a bilayer of ZrSSe (S-Zr-Se from the bottom) on ZrSSe (Se-Zr-S from the bottom) with its upper layer shifted 7/12 of the cell's long diagonal from AcB BaC stacking (sites lettered from the bottom, anions in capitals, AcB CbA is at 1/3) was studied in r2SCAN+rVV10 (remark: not checked against measurements), where its energy relative to the AcB CbA stacking equals -10.11 meV per unit cell and its interlayer gap Δz between the interfacial atomic planes equals 3.077 Å.
a bilayer of PtSSe (S-Pt-Se from the bottom) on PtSSe (Se-Pt-S from the bottom) in AcB AcB stacking (site order: bottom to top, uppercase = anion) was studied in r2SCAN+rVV10 (remark: not checked against measurements), where its energy relative to the AcB CbA stacking equals -43.69 meV per unit cell, its interlayer gap Δz between the interfacial atomic planes equals 2.570 Å, its interlayer shear frequency ωS in the rigid-layer model equals 26.6 1/cm and its rigid-layer LBM frequency equals 25.5 1/cm.